Simulation summary

Q: What does Vashishta (force field) give for beta-quartz O₂Si (uniaxial strain ε = -1.2% along [11̄00])?
A: The strain energy is 0.412 meV/atom and the uniaxial stress σ (positive in tension) is -0.825 GPa.

Q: What does PBE+D3(BJ) give for cubic Al₃As₄Ga (P4̄3m) (-1.5% (111) biaxial strain)?
A: The strain energy is 5.454 meV/atom and the mean in-plane stress σ∥ (positive = tensile) is -2.521 GPa.

Q: What does DFT-PBEsol give for trigonal MgO₄Zn₃ (P3m1) (+0.5% (0001) biaxial strain)?
A: The strain energy is 0.254 meV/atom and the mean in-plane stress σ∥ (positive = tensile) is 1.032 GPa.

Q: What does EAM (force field) give for orthorhombic Al₂CoCu (Cmme) (-1.5% (001) biaxial strain) (remark: doubtful: it relaxed to a cell whose proportions differ from the given one's by over 8%)?
A: The strain energy is 3.049 meV/atom and the mean in-plane stress σ∥ (positive = tensile) is -2.240 GPa.

Task: estimate the DFT-r2SCAN result for trigonal C₂Li₂Pt (P3̄m1) (uniaxially strained by +1% along [112̄0], zero transverse strain).
Answer: strain energy 0.145 meV/atom and uniaxial stress σ (positive in tension) 0.624 GPa

Task: estimate the CHGNet 0.3.0 (machine-learned potential) result for MnCr2S4 (C2/m) (-1.2% uniaxial strain along [010]).
Answer: strain energy 0.423 meV/atom and uniaxial stress σ (positive in tension) -0.713 GPa

Q: What does PET-OMAD-S (machine-learned potential) give for Sn2Si3Ge5 (Imm2) (-1% biaxial strain in the (001) plane)?
A: The strain energy is 1.357 meV/atom and the mean in-plane stress σ∥ (positive = tensile) is -0.943 GPa.

Q: What does PET-OMat-S (machine-learned potential) give for hexagonal AsP₅Ta₆ (P6̄2m) (uniaxial strain ε = +2% along [0001])?
A: The strain energy is 4.714 meV/atom and the uniaxial stress σ (positive in tension) is 4.937 GPa.